Computed values

Formula, Symmetry, Case, Theory, Remark, Result
otherwise H-covered AlN(0001), -, "reaction Ga(C2H5)3(g) + NH2* → NH(Ga(C2H5)2)* + C2H6(g) (exchange with a surface group; the two bonds swap partners) at a surface Al atom, H on three top atoms in four, a neighbouring Al bears H, 1.00 nm² cell", RPBE//r²SCAN+rVV10, not checked against measurements; a higher saddle may lie on the way; a lower path may exist; the saddle covers only a later part of the step; the saddle covers only part of the step; the saddle may be that of another motion; the surface rearranged as it relaxed, activation energy of the reverse reaction starting from an intermediate 1.17 eV
bare (0001)-oriented β-Si3N4 surface, -, "I atom (bonded to Si of the surface) of reacted SiH2I2 (split into H2ISi (on N and Si) and I (on Si)), adsorption density 0.67 nm⁻²", HSE06 ΔSCF on r²SCAN+rVV10 geometries, "not checked against measurements; the surface is metastable, as it has a lower form; other products may be lower", chemical shift ΔE_b of the iodine 3d5/2 binding energy relative to iodine bonded to silicon in SiH2I2 vapour -1.22 eV
amorphous Ga2O3, -, "Ga atom (bonded to 5 O; 2.87 Å from the defect) at interstitial H (charge -1; as H on metal; nearest metals Ga at 1.7 Å, Ga at 1.8 Å, Ga at 2.6 Å, Ga at 2.9 Å and Ga at 3.2 Å)", r2SCAN meta-GGA, such values missed their lab check; a learned potential made the glass; usually not the lowest form at this charge, nuclear quadrupole coupling constant C_Q of ⁷¹Ga 7.8 MHz; quadrupole asymmetry parameter η 0.69
MgO, Fm-3m, "Ga(Mg)–Al(Mg) center, lowest formation energy configuration for each q", HSE06 hybrid DFT, the pair may not be bound; not checked against measurements, (2+/0) transition level above the valence band 5.32 eV; pressure coefficient of the (+2/0) transition level relative to the valence band maximum 39 meV/GPa; pressure coefficient of the depth of the (+2/0) charge transition level below the conduction band edge 26 meV/GPa